Compound, Case, Method, Result
TS of the protolysis SiBr3OCH3(g) + CH3OH(g) → SiBr2(OCH3)2(g) + HBr(g), S = 0 pathway, ωB97X-D3(BJ), incipient H–Br bond distance 1.96 angstrom; Mayer bond order between the bond-forming H and Br atoms 0.28
the reactant complex of the gas-phase protolysis W(NH2)2Br3 + NH3 → W(NH2)3Br2 + HBr, doublet, ωB97X-D3(BJ), H–Br separation for the bond created by the reaction 2.82 angstrom; H-Br Mayer bond order (bond formed by the reaction) 0.00
the reactant complex of the gas-phase protolysis TiBr4 + CH3SH → Ti(CH3S)Br3 + HBr, singlet, ωB97X-D3(BJ), H–Br separation for the bond created by the reaction 3.24 angstrom; H-Br Mayer bond order (bond formed by the reaction) 0.00
intermediate complex in the gas-phase protolytic reaction between W(OH)3Br2 and H2O forming W(OH)4Br and HBr, "doublet, whose only reacting bonds are the old H-O and the new W-O", ωB97X-D3(BJ), H–Br separation for the bond created by the reaction 1.99 angstrom; H-Br Mayer bond order (bond formed by the reaction) 0.32